Cu2V(11-20) surface (P6/mmm, No. 191) (film 8.3 angstroms in thickness) was studied in r2SCAN, where its average nearest-neighbor distance equals 2.385 Å, its vertical distance between the film's topmost and bottommost nuclei equals 6.302 Å and its shortest nearest-neighbor distance equals 2.354 Å. SnPtY(10-10) surface (P-62m, No. 189) (film 19.3 angstroms in thickness) was studied in PET-OMat-S (machine-learned potential), where its surface energy equals 1.14 J m-2. Within r2SCAN, CoNiAs (Pnma) is found to have a V/N of 12.0 Å^3/atom. The (100) surface of TaIr (Pmma) (20.6 Å film) was studied in r2SCAN, where its work function Φ equals 4.40 eV. Within r²SCAN+D3(BJ), neutral Vac_Ir in IrV2Ti (F-43m, No. 216) (supercell of 32 atoms) (remark: doubtful) is found to have a degree of spin polarisation around EF of -45.28 % and a maximum local spin moment of 2.044 μB. Ga4Bi3Sb (P-43m) was studied in PET-MAD-S 1.6 (machine-learned potential), where its V/N equals 31.3 Å^3/atom. Ag2YMg (P4/mmm, No. 123) was studied in MACE-MPA-0 (machine-learned potential), where its second-order elastic constant C44 equals 28.61 GPa, its polycrystalline Poisson's ratio ν (Hill average) equals 0.306, its longitudinal wave velocity of the polycrystalline aggregate equals 3.620 km/s, its polycrystalline transverse sound velocity equals 1.915 km/s and its Debye temperature (elastic) equals 229.5 K. cerium fluorosulfide (P4/nmm, No. 129) was studied in HSE06 (remark: doubtful: the run may have ended in a false, metastable or unconverged electronic or spin state), where its mean density of states in a window of roughly ±0.2 eV centred on EF equals 0.833 states/eV per atom, its degree of spin polarisation around EF equals 99.14 % and its maximum local spin moment equals 0.900 μB. Within r2SCAN, WTiP2 (P-3m1, No. 164) is found to have a lattice parameter a of 3.235 Å and a length of lattice vector c of 6.499 Å. ordered Sn0.5Ge0.5PtO4 (Immm, No. 71) was studied in SevenNet-0 (machine-learned potential), where its bulk modulus K equals 171 GPa. The (11-20) surface of CuHfNS (R-3m) (9.0 Å film) was studied in HSE12, where its electron affinity equals 3.68 eV. Within r²SCAN+SOC, the (100) surface of TiTa8 (I4/mmm) (4.9 Å film) (remark: doubtful: it includes the strain energy of another functional's geometry) is found to have a surface energy of 2.69 J m-2.